Calculated properties

Within r2SCAN meta-GGA, nickel gallium antimonide (Ni8Ga2Sb) (C2/m, monoclinic) is found to have a computed band gap of 0.00 eV.
calcium copper rhodium oxide (CaCuRhO4) (Imma, orthorhombic) was studied in HSE06 hybrid DFT, where its computed band gap equals 0.59 eV.